| Compound | Space group | Functional | Result |
|---|---|---|---|
| Co2FeF6 | C2/m | r2SCAN+U | effective hole mass m_h parallel to [10−1] 19 mₑ; m*_h,b 20 mₑ |
| Tl2CuHgBr6 | C2/m | r2SCAN+rVV10 | hole effective mass along the c axis 1.9 mₑ; m*_h,b 3.3 mₑ; hole effective mass perpendicular to the bc plane 19 mₑ |
| C17H14O4 | P-1 | r2SCAN+rVV10 | effective mass of holes at 9° to the ac-plane normal 14 mₑ |
| Cs2AuTaS4 | Fddd | r2SCAN+rVV10 | hole mass along the a-axis 0.96 mₑ; m*_h,b 3.0 mₑ; hole effective mass along the c axis 35 mₑ |
| KPrGeS4 | P2_1 | r2SCAN+rVV10 | m*_h,b 0.31 mₑ; hole effective mass at 5° from the a axis 4.4 mₑ; valence-band hole effective mass at an angle of 5° to the reciprocal axis c* 21 mₑ |
| PbYbBr4 | P2/m | r2SCAN+rVV10 | m*_h,b 18 mₑ |
| Ba3MnRu2O9 | P-3m1 | r2SCAN+U | hole effective mass in the ab plane 2.9 mₑ |
| YScIn2O6 | R3 | DFT (r2SCAN) | hole effective mass in the ab plane 3.1 mₑ; hole effective mass along the c axis 4.0 mₑ |